{"formula": "radium fluoride (111)", "sg": "Fm-3m", "case": "d_slab = 11.0 Å", "xc": "r2SCAN+SOC", "ionization energy [eV]": 7.17}
{"formula": "LuScS2Br2", "sg": "Pmm2", "case": "nanosheet, 1 ML", "xc": "HSE06+D3(BJ)", "ionization energy [eV]": 7.44}
{"formula": "CsPbTlCl6 (11-20)", "sg": "P312", "case": "d_slab = 10.8 Å", "xc": "DFT (PBEsol)", "ionization energy [eV]": 7.02}
{"formula": "Cd4ZnS5", "sg": "Imm2", "case": "(100) surface, 4.0 Å film", "xc": "DFT (PBEsol)", "ionization energy [eV]": 5.99}
{"formula": "Cd5ZnSe6 (10-10)", "sg": "P31m", "case": "d_slab = 19.1 Å", "xc": "DFT (LDA)", "ionization energy [eV]": 5.86}
{"formula": "Hf5S5Se3Te2", "sg": "Cm", "case": "nanosheet, 1 ML", "xc": "rVV10", "ionization energy [eV]": 5.12}
{"formula": "CuNiSbS3 (010)", "sg": "P2_12_12_1", "case": "d_slab = 11.1 Å", "xc": "HISS", "ionization energy [eV]": 5.98}
{"formula": "SbSe2", "sg": "C2/m", "case": "nanosheet, 2-layer stack", "xc": "DFT (LDA)", "ionization energy [eV]": 5.25}
{"formula": "LaFI2", "case": "nanosheet", "xc": "r2SCAN+rVV10", "ionization energy [eV]": 6.79}
{"formula": "HfSnGe2O8", "sg": "Cmmm", "case": "(100) surface, 9.7 Å film", "xc": "r2SCAN+rVV10", "ionization energy [eV]": 8.07}
{"formula": "yttrium orthoaluminate", "case": "(010)-oriented slab, film thickness ~11 Å, plane indexed on the ordered lattice", "xc": "DFT (PBEsol)", "ionization energy [eV]": 6.18}
{"formula": "Cd4ZnS4Te (11-20)", "sg": "R3m", "case": "d_slab = 8.3 Å", "xc": "TM", "ionization energy [eV]": 5.64}
{"formula": "BeSnSb2 (110)", "sg": "I-42d", "case": "d_slab = 10.7 Å", "xc": "v2-sregTM", "ionization energy [eV]": 4.69}
{"formula": "Pb3CdSSe3", "case": "neutral Pb-on-Cd antisite in a sheet, 32-site supercell", "xc": "HISS", "remark": "doubtful", "ionization energy [eV]": 5.08}
{"formula": "SnSe2", "case": "sheet", "xc": "TASK", "ionization energy [eV]": 6.47}
{"formula": "Ga4BP4Sb", "case": "(11-20)-oriented slab, thickness ≈ 8 Å, indices referred to the ordered cell, N substituted for the outermost P", "xc": "hybrid DFT (HSE06)", "ionization energy [eV]": 4.82}
{"formula": "SrCu2Se2", "sg": "P-3m1", "case": "(10-11) surface, 9.5 Å film", "xc": "TASK", "ionization energy [eV]": 3.29}
{"formula": "BaAgSeF", "sg": "P4/nmm", "case": "(100) surface, 8.6 Å film", "xc": "optB88-vdW", "ionization energy [eV]": 3.95}
{"formula": "Cs2IrOCl5", "sg": "Cmcm", "case": "(001) surface, 17.3 Å film", "xc": "hybrid DFT (HSE06)", "ionization energy [eV]": 7.22}
{"formula": "UPb2TeO8 (001)", "sg": "P2_1/c", "case": "d_slab = 7.9 Å", "xc": "LDA+U", "ionization energy [eV]": 6.18}
{"formula": "Cs2LuAgF6 (110)", "sg": "Fm-3m", "case": "d_slab = 6.4 Å", "xc": "DFT (PBEsol)", "ionization energy [eV]": 6.11}
{"formula": "MnS6F2", "sg": "C2/m", "case": "nanosheet, 1 ML", "xc": "r2SCAN+D3(BJ)", "remark": "not the ground state", "ionization energy [eV]": 5.23}
{"formula": "CsUAgSe3 (110)", "sg": "Cmcm", "case": "d_slab = 4.0 Å", "xc": "DFT (PBEsol)", "ionization energy [eV]": 3.59}
{"formula": "WMoS4", "sg": "Cmm2", "case": "nanosheet, 2-layer stack", "xc": "r2SCAN+D3(BJ)", "ionization energy [eV]": 5.61}